Simulation summary

Compound & Case & Method & Remark & std. dev. over atoms of the initial-state Si 2p BE shift [eV] \\
\hline
SiO$_2$/Si(001) interface & mean line of the regular Si atoms inside the amorphous SiO2 in a stack & PBEsol on HSE06 geometries & one small model of the interface; the frozen core made Si's shifts 12% too large in test molecules & 0.13 \\